Task: estimate the HSEsol result for a neutral As-on-Cu antisite in Sr2PdCuAs2 (space group P-6m2) (24-atom cell) (remark: doubtful).
Answer: D(E) averaged from about 0.4 eV below to about 0.4 eV above E_F 0.137 states/eV per atom

Task: estimate the PBEsol result for substitutional copper on the zinc site (Cu_Zn) in CoPtZn2 (space group Fm-3m) (1/16 substitution).
Answer: energy of substitution 0.74 eV

Q: What does r2SCAN give for the (010) facet of WAs2 (tungsten diarsenide) (space group C2/m) (film thickness 8.2 Å)?
A: The mean nearest-neighbour distance is 2.543 Å, the geometric slab thickness excluding atomic radii is 6.957 Å and the minimum distance between any two atoms is 2.444 Å.

Task: estimate the r2SCAN+SOC result for the (100) surface of MgY2Se3 (space group I4/mmm) (7.9 Å film).
Answer: D(E) averaged from about 0.2 eV below to about 0.2 eV above E_F 0.453 states/eV per atom

Q: What does MACE-MPA-0 (machine-learned potential) give for substitutional titanium on the cadmium site (Ti_Cd) in wurtzite-stannite CdCu2S4Si (1/4 substitution)?
A: The energy of substitution is -0.70 eV.

Task: estimate the HSE06+D3(BJ) result for a two-dimensional (2D) nanosheet of Bi5S2SbTe7 (space group Cm) (thickness 1 layer) (remark: doubtful: it includes the strain energy of another functional's geometry).
Answer: formation enthalpy -0.13 eV/atom

Task: estimate the r2SCAN result for the (100) surface of CdHg2STe2 (space group Imm2) (6.7 Å film).
Answer: E_vac − E_CBM 4.42 eV

Q: What does HSE06 give for Al4Ge2NiY (space group R-3m)?
A: The calculated band gap is 0.00 eV.

Q: What does HSEsol give for the (110) surface of RaF2 (space group Fm-3m) (6.7 Å film)?
A: The calculated band gap is 6.60 eV.

Q: What does PBEsol+SOC give for Al4Co2NiRh (space group R-3m)?
A: The D(E) averaged from about 0.4 eV below to about 0.4 eV above E_F is 0.505 states/eV per atom, the largest atomic spin magnetic moment is 0.446 μ_B and the largest absolute orbital contribution to an atom's magnetic moment is 0.021 μ_B.

Q: What does r2SCAN give for a neutral tellurium interstitial (Te_i) in Sc2SeTe (space group R-3m) (28 atoms/cell)?
A: The D(E) averaged from about 0.4 eV below to about 0.4 eV above E_F is 0.579 states/eV per atom.

Q: What does LDA give for a neutral Se vacancy in Sc3Se (space group Pnma) (32-atom cell)?
A: The D(E) averaged from about 0.4 eV below to about 0.4 eV above E_F is 1.236 states/eV per atom.

Q: What does r2SCAN give for the CoGa3La3Sn2(10-10) surface (space group P-62m) (film thickness 19.2 Å)?
A: The surface energy σ is 0.76 J/m2.

Task: estimate the SOGGA result for the (110) surface of Ti3WNi2 (space group P4/mmm) (8.7 Å film) (remark: doubtful: it includes the strain energy of another functional's geometry).
Answer: surface energy σ 2.43 J/m2

Task: estimate the HISS result for a two-dimensional (2D) nanosheet of PSYZn (space group R-3m) (2-layer stack).
Answer: CBM effective mass 0.28 m0

Task: estimate the r2SCAN+SOC result for a neutral Rh vacancy in Y5Rh2Au (space group Fmmm) (32-atom cell, from the pure elements) (remark: doubtful: it includes the strain energy of another functional's geometry).
Answer: E_form 2.54 eV

Task: estimate the HSE06 result for substitutional manganese on the ruthenium site (Mn_Ru) in Cl5IRu2 (space group Amm2) (1/8 substitution) (remark: doubtful: the cells may be in different spin or electronic states, so their differences needn't come from the stated change).
Answer: D(E) averaged from about 0.4 eV below to about 0.4 eV above E_F 0.100 states/eV per atom

Q: What does PBEsol give for HfO4V (space group I4_1md)?
A: The D(E) averaged from about 0.4 eV below to about 0.4 eV above E_F is 0.362 states/eV per atom, the spin polarization ratio near the Fermi energy is 94.72 % and the largest atomic spin magnetic moment is 0.975 μ_B.

Q: What does r2SCAN give for the Co6NiPd(11-20) surface (space group P3m1) (film thickness 5.0 Å)?
A: The vacuum work function is 4.53 eV.

Task: estimate the r2SCAN+D3(BJ)-ATM result for SrPO3F (strontium monofluorophosphate) (space group P2_1/c).
Answer: m_h* (harmonic average over directions) 6.303 m0

Task: estimate the PBEsol result for the NiP2W(10-10) surface (space group P6_3/mmc) (film thickness 5.7 Å).
Answer: D(E) averaged from about 0.2 eV below to about 0.2 eV above E_F 0.682 states/eV per atom

Q: What does LDA give for a neutral Mg-on-Y antisite (6-fold site) in MgY2O4 (space group Imma) (28-atom cell) (remark: doubtful: the moment doesn't fit the electron count, so bands are partly filled on this k-mesh)?
A: The total spin magnetic moment of the cell is 0.790 μ_B and the largest atomic spin magnetic moment is 0.096 μ_B.

Task: estimate the PBEsol result for C3Ca4Fe4NP4 (space group I4mm).
Answer: formation enthalpy -0.50 eV/atom

Task: estimate the HSE06 result for the (010) surface of AlNbO4 (space group P21212) (9.9 Å film).
Answer: mean nearest-neighbour distance 1.851 Å, geometric slab thickness excluding atomic radii 9.053 Å and minimum distance between any two atoms 1.810 Å

Task: estimate the PBEsol+D3 result for the (11-20) surface of MgCd4Te5 (space group R3m) (4.6 Å film).
Answer: calculated band gap 2.39 eV

Q: What does DD-r2SCANH give for K2Li2O4Pb (space group C2/m)?
A: The calculated maximum bandgap in the neighbourhood of the Fermi energy is 4.233 eV and the calculated energy separation between the highest filled and lowest empty states is 4.233 eV.

Q: What does r2SCAN give for substitutional cadmium on the copper site (Cd_Cu) (next to 6 Ag and 6 Cu) in Ag2Cu3 (space group P4_2/m) (1/18 substitution)?
A: The D(E) averaged from about 0.4 eV below to about 0.4 eV above E_F is 0.276 states/eV per atom.

Task: estimate the r2SCAN+rVV10 result for SnSbAs2 (space group R3m).
Answer: lattice parameter a 3.946 Å and cell parameter along the c axis 22.87 Å

Q: What does HSE06 give for the (101) surface of La2Ni2Ag (space group P4/mbm) (11.8 Å film)?
A: The calculated band gap is 0.00 eV.

Q: What does HSE12 give for the HgMg2S3(010) surface (space group Fdd2) (film thickness 6.1 Å)?
A: The E_vac − E_CBM is 3.26 eV.

Task: estimate the HSE06 result for AlAs4Ga6P3 (space group Cm).
Answer: calculated maximum bandgap in the neighbourhood of the Fermi energy 1.838 eV and calculated energy separation between the highest filled and lowest empty states 1.838 eV

Task: estimate the PBEsol result for Y2P2TeSe (space group P-1).
Answer: density 5.664 g cm⁻³, mean nearest-neighbour distance 2.710 Å, lattice parameter a 5.450 Å, cell parameter along the b axis 5.456 Å, cell parameter along the c axis 9.508 Å and average nearest-neighbor distance around Se (CN = 5) 2.982 Å